Computed values

rhombohedral GaInO3 (R3c, rhombohedral) / DFT (PBE) (remark: doubtful: it includes the strain energy of another functional's geometry) / formation energy per atom: -1.59 eV atom⁻¹
ZrMoCS (P-6m2) / DFT (PBE) / formation energy per atom: -0.81 eV atom⁻¹
hexagonal ZrNbS2Te2 (P-6m2, hexagonal) / rVV10 / formation energy per atom: -0.82 eV atom⁻¹
monoclinic VHg2MnF10 (P2_1/c, monoclinic) / PBE+U / formation energy per atom: -2.44 eV atom⁻¹
tetragonal LiAsZr2O6 (P4/mmm, tetragonal) / MACE-MPA-0 (machine-learned potential) / formation energy per atom: -2.17 eV atom⁻¹
trigonal Ge2Mo3C3Sn2 (P3m1, trigonal) / WC (remark: doubtful: it includes the strain energy of another functional's geometry) / formation energy per atom: 0.48 eV atom⁻¹
tetragonal Al4CuRh (P4/mmm, tetragonal) / TPSS (remark: doubtful: it includes the strain energy of another functional's geometry) / formation energy per atom: -0.30 eV atom⁻¹
W2NiBP2 (C2/m) / DFT (PBE) / formation energy per atom: -0.23 eV atom⁻¹
rock-salt MgS (Fm-3m) / DFT (PBEsol) / formation energy per atom: -1.50 eV atom⁻¹ [measured: formation enthalpy = -1.793 eV/atom (298.15 K)]
tetragonal TlZn2Mn3 (P4/mmm, tetragonal) / DFT (PBE) / formation energy per atom: 0.24 eV atom⁻¹
tetragonal SnPbBa2F8 (P4mm, tetragonal) / SevenNet-l3i5+D3(BJ) (machine-learned potential) / formation energy per atom: -3.17 eV atom⁻¹
rhombohedral ZrSc2BaO6 (R32, rhombohedral) / DFT (PBE) / formation energy per atom: -3.17 eV atom⁻¹
tetragonal CuNb (P4/mmm, tetragonal) / DFT (PBE) / formation energy per atom: 0.08 eV atom⁻¹
Ga4AlP2Sb3 (R3m) / DFT (PBEsol) / formation energy per atom: -0.15 eV atom⁻¹
trigonal AlGa5N5P (P3m1, trigonal) / DFT (LDA) / formation energy per atom: -0.67 eV atom⁻¹
SrAl2TiO6 (P4/mmm) / DFT (PBE) / formation energy per atom: -2.62 eV atom⁻¹
LaBiSc2O6 (P4/mmm) / DFT (r2SCAN) / formation energy per atom: -2.96 eV atom⁻¹
Al4SbAs3 (Pmm2) / PET-OMat-S (machine-learned potential) / formation energy per atom: -0.38 eV atom⁻¹
orthorhombic AlCsBrF2 (Imm2, orthorhombic) / DFT (PBE) / formation energy per atom: -2.39 eV atom⁻¹
InGe2SbTe5 (P3m1) / DFT (LDA) / formation energy per atom: -0.14 eV atom⁻¹
hexagonal NbN (niobium nitride) (P6_3mc, hexagonal) / DFT (PBE) / formation energy per atom: -0.78 eV atom⁻¹ [measured: NbN (ε, hexagonal, P63/mmc): formation enthalpy = -234 kJ/mol]
tetragonal MnTiMg2O6 (P4/mmm, tetragonal) / AM05 (remark: not the ground state; doubtful: it includes the strain energy of another functional's geometry) / formation energy per atom: -2.20 eV atom⁻¹
FeNiCl4 (C2/m) / vdW-DF-cx (remark: doubtful: it includes the strain energy of another functional's geometry) / formation energy per atom: -0.89 eV atom⁻¹
cubic PdGe (palladium monogermanide) (F-43m, cubic) / DFT (PBE) / formation energy per atom: -0.01 eV atom⁻¹